Relaxed structures from a DFT study of PH3 adsorbed on Si(111), with one F on each top Si atom

They can include metastable forms and reference structures, such as a clean host or a free molecule. Learned potentials proposed many of the starting structures, and made any amorphous part.

A slab (F9H12PSi54), relaxed in r2SCAN+rVV10 with the first 27 atoms held:
76
Lattice="11.531 0 0 -5.7655 9.9862 0 0 0 27" pbc="T T F"
H 1.922 1.11 5
H 5.766 1.11 5
H 9.609 1.11 5
H 0 4.438 5
H 3.844 4.438 5
H 7.687 4.438 5
H -1.922 7.767 5
H 1.922 7.767 5
H 5.766 7.767 5
Si 1.922 1.11 6.495
Si 5.766 1.11 6.495
Si 9.609 1.11 6.495
Si 0 4.438 6.495
Si 3.844 4.438 6.495
Si 7.687 4.438 6.495
Si -1.922 7.767 6.495
Si 1.922 7.767 6.495
Si 5.766 7.767 6.495
Si 0 0 7.28
Si 3.844 0 7.28
Si 7.687 0 7.28
Si -1.922 3.329 7.28
Si 1.922 3.329 7.28
Si 5.766 3.329 7.28
Si -3.844 6.657 7.28
Si 0 6.657 7.28
Si 3.844 6.657 7.28
Si 3.844 0.002 9.625
Si 1.924 3.328 9.625
Si 5.764 3.328 9.625
Si -1.921 3.353 9.638
Si -3.822 6.645 9.639
Si -0.021 6.645 9.639
Si 3.844 6.661 9.622
Si 1.926 9.983 9.621
Si 5.763 9.984 9.622
Si -0.003 2.218 10.393
Si 3.845 2.219 10.417
Si 7.692 2.217 10.392
Si 1.921 5.551 10.394
Si 5.768 5.551 10.394
Si -3.845 8.873 10.393
Si 0.004 8.873 10.392
Si 3.845 8.876 10.418
Si -1.921 5.547 10.533
Si 0.001 2.212 12.738
Si 7.688 2.212 12.737
Si 1.928 5.551 12.739
Si 5.76 5.551 12.739
Si -3.849 8.88 12.739
Si 0.006 8.879 12.737
Si 3.845 2.219 12.775
Si 3.844 8.876 12.78
Si -1.921 5.547 12.967
Si 1.916 1.105 13.512
Si 5.774 1.105 13.512
Si 9.61 1.117 13.513
Si 0.056 4.405 13.55
Si 3.845 4.446 13.513
Si 7.633 4.405 13.549
Si -1.921 7.83 13.549
Si 1.915 7.762 13.513
Si 5.774 7.762 13.514
F 1.895 1.092 15.116
F 5.797 1.092 15.116
F 9.61 1.152 15.118
F 0.31 4.258 15.133
F 7.379 4.254 15.132
F 3.846 4.47 15.116
F 1.886 7.745 15.118
F 5.804 7.745 15.119
F -1.917 8.124 15.132
P -1.924 5.546 16.495
H -1.922 4.329 17.216
H -2.976 6.149 17.223
H -0.872 6.151 17.221

A slab (F9H12PSi54), relaxed in r2SCAN+rVV10 with the first 27 atoms held:
76
Lattice="11.531 0 0 -5.7655 9.9862 0 0 0 27" pbc="T T F"
H 1.922 1.11 5
H 5.766 1.11 5
H 9.609 1.11 5
H 0 4.438 5
H 3.844 4.438 5
H 7.687 4.438 5
H -1.922 7.767 5
H 1.922 7.767 5
H 5.766 7.767 5
Si 1.922 1.11 6.495
Si 5.766 1.11 6.495
Si 9.609 1.11 6.495
Si 0 4.438 6.495
Si 3.844 4.438 6.495
Si 7.687 4.438 6.495
Si -1.922 7.767 6.495
Si 1.922 7.767 6.495
Si 5.766 7.767 6.495
Si 0 0 7.28
Si 3.844 0 7.28
Si 7.687 0 7.28
Si -1.922 3.329 7.28
Si 1.922 3.329 7.28
Si 5.766 3.329 7.28
Si -3.844 6.657 7.28
Si 0 6.657 7.28
Si 3.844 6.657 7.28
Si 3.845 0 9.602
Si -1.921 3.329 9.629
Si 1.918 3.338 9.63
Si 5.77 3.339 9.631
Si 0.007 6.649 9.631
Si 7.681 6.649 9.631
Si 3.844 6.657 9.643
Si 1.933 9.985 9.63
Si 5.756 9.985 9.63
Si 0.001 2.219 10.415
Si 3.845 2.214 10.37
Si 7.688 2.219 10.416
Si -1.921 5.547 10.416
Si -3.838 8.879 10.37
Si -0.003 8.878 10.371
Si 1.928 5.55 10.456
Si 5.762 5.551 10.457
Si 3.845 8.87 10.455
Si 3.844 2.204 12.703
Si -3.831 8.883 12.703
Si -0.013 8.884 12.704
Si 0.002 2.218 12.772
Si 7.687 2.218 12.772
Si -1.921 5.549 12.772
Si 1.933 5.554 12.834
Si 5.754 5.554 12.837
Si 3.844 8.863 12.833
Si 1.935 1.101 13.493
Si 5.755 1.103 13.493
Si 9.611 1.113 13.539
Si -0.003 4.435 13.54
Si 3.844 4.38 13.543
Si 7.692 4.435 13.54
Si -1.922 7.779 13.494
Si 1.874 7.795 13.542
Si 5.815 7.795 13.543
F 1.961 1.087 15.097
F 5.729 1.087 15.097
F 9.611 1.134 15.145
F 3.842 4.069 15.125
F -0.021 4.423 15.146
F 7.713 4.424 15.147
F -1.921 7.81 15.097
F 1.613 7.947 15.126
F 6.084 7.954 15.125
P 3.853 6.652 16.247
H 2.798 6.041 16.962
H 4.909 6.042 16.961
H 3.853 7.87 16.963

A slab (F9H12PSi54), relaxed in r2SCAN+rVV10 with the first 27 atoms held:
76
Lattice="11.531 0 0 -5.7655 9.9862 0 0 0 27" pbc="T T F"
H 1.922 1.11 5
H 5.766 1.11 5
H 9.609 1.11 5
H 0 4.438 5
H 3.844 4.438 5
H 7.687 4.438 5
H -1.922 7.767 5
H 1.922 7.767 5
H 5.766 7.767 5
Si 1.922 1.11 6.495
Si 5.766 1.11 6.495
Si 9.609 1.11 6.495
Si 0 4.438 6.495
Si 3.844 4.438 6.495
Si 7.687 4.438 6.495
Si -1.922 7.767 6.495
Si 1.922 7.767 6.495
Si 5.766 7.767 6.495
Si 0 0 7.28
Si 3.844 0 7.28
Si 7.687 0 7.28
Si -1.922 3.329 7.28
Si 1.922 3.329 7.28
Si 5.766 3.329 7.28
Si -3.844 6.657 7.28
Si 0 6.657 7.28
Si 3.844 6.657 7.28
Si 0 0 9.628
Si 3.843 0.002 9.629
Si 7.688 0.001 9.628
Si -1.922 3.329 9.629
Si 1.924 3.327 9.629
Si 5.766 3.329 9.63
Si -3.844 6.657 9.629
Si -0.002 6.657 9.625
Si 3.845 6.658 9.628
Si 0.001 2.219 10.414
Si 3.846 2.219 10.423
Si 7.688 2.219 10.416
Si -1.922 5.547 10.415
Si 1.921 5.548 10.405
Si 5.766 5.548 10.416
Si -3.843 8.876 10.415
Si 0 8.875 10.407
Si 3.844 8.876 10.414
Si 0 2.22 12.769
Si 3.847 2.22 12.783
Si 7.688 2.22 12.773
Si -1.924 5.547 12.77
Si 5.766 5.548 12.772
Si 1.917 5.55 12.756
Si -3.844 8.877 12.77
Si -0.001 8.873 12.759
Si 3.844 8.877 12.769
Si 1.922 1.109 13.529
Si 5.772 1.1 13.527
Si 9.611 1.109 13.528
Si 0.001 4.439 13.524
Si 3.837 4.448 13.521
Si 7.687 4.438 13.533
Si -1.92 7.767 13.525
Si 1.921 7.766 13.521
Si 5.766 7.768 13.529
F 1.915 1.107 15.133
F 5.788 1.061 15.129
F 9.615 1.107 15.13
F 0.012 4.442 15.127
F 7.695 4.442 15.134
F 3.805 4.482 15.124
F -1.914 7.772 15.127
F 1.916 7.76 15.124
F 5.766 7.769 15.131
H 3.758 2.145 16.9
P 4.614 2.916 17.729
H 3.569 3.797 18.11
H 4.408 2.068 18.849

A slab (F9H12PSi54), relaxed in r2SCAN+rVV10 with the first 27 atoms held:
76
Lattice="11.531 0 0 -5.7655 9.9862 0 0 0 27" pbc="T T F"
H 1.922 1.11 5
H 5.766 1.11 5
H 9.609 1.11 5
H 0 4.438 5
H 3.844 4.438 5
H 7.687 4.438 5
H -1.922 7.767 5
H 1.922 7.767 5
H 5.766 7.767 5
Si 1.922 1.11 6.495
Si 5.766 1.11 6.495
Si 9.609 1.11 6.495
Si 0 4.438 6.495
Si 3.844 4.438 6.495
Si 7.687 4.438 6.495
Si -1.922 7.767 6.495
Si 1.922 7.767 6.495
Si 5.766 7.767 6.495
Si 0 0 7.28
Si 3.844 0 7.28
Si 7.687 0 7.28
Si -1.922 3.329 7.28
Si 1.922 3.329 7.28
Si 5.766 3.329 7.28
Si -3.844 6.657 7.28
Si 0 6.657 7.28
Si 3.844 6.657 7.28
Si 0 -0.001 9.628
Si 3.844 -0.001 9.628
Si 7.687 -0.001 9.628
Si -1.922 3.328 9.628
Si 1.922 3.329 9.629
Si 5.766 3.328 9.628
Si -3.844 6.66 9.626
Si 0.002 6.656 9.629
Si 3.842 6.656 9.629
Si 0 2.218 10.413
Si 3.845 2.218 10.413
Si 7.688 2.218 10.415
Si -1.922 5.548 10.407
Si 1.922 5.545 10.424
Si 5.767 5.548 10.408
Si -3.843 8.877 10.416
Si 0.001 8.875 10.415
Si 3.844 8.875 10.414
Si -0.002 2.218 12.767
Si 3.845 2.218 12.767
Si 7.687 2.219 12.771
Si 1.921 5.543 12.785
Si -1.925 5.55 12.759
Si 5.769 5.55 12.76
Si -3.844 8.878 12.772
Si 0.001 8.875 12.77
Si 3.843 8.875 12.769
Si 1.922 1.113 13.527
Si 5.766 1.108 13.527
Si 9.61 1.108 13.527
Si -0.012 4.436 13.525
Si 3.855 4.436 13.523
Si 7.688 4.439 13.523
Si -1.921 7.766 13.526
Si 1.922 7.766 13.531
Si 5.766 7.766 13.526
F 1.923 1.117 15.13
F 5.764 1.107 15.13
F 9.613 1.107 15.13
F -0.054 4.433 15.126
F 3.896 4.433 15.126
F 7.69 4.444 15.125
F -1.919 7.759 15.128
F 1.924 7.773 15.134
F 5.764 7.76 15.128
H 1.946 5.483 16.944
H 1.935 3.422 16.962
P 2.148 4.46 17.906
H 0.785 4.47 18.304
